DFT results

At the HSE06 on r2SCAN geometries level, an O atom (bonded to 2 In and 1 Ga; 2.99 Å from the defect) at an O vacancy holding one H (charge -1; as H on metal; the missing O was bonded to 2 In and 1 Zn; nearest metals Zn at 1.8 Å, In at 2.3 Å, In at 2.3 Å, Ga at 3.2 Å and Ga at 3.7 Å) in low-density amorphous InGaZnO4 (4.75 g/cm³) (remark: such values missed their lab check; a learned potential made the glass; metals trap two of the electrons, and in HSE06 such forms are almost never as stable as charge +1) shows a quadrupole coupling C_Q of ¹⁷O of 5.76 MHz.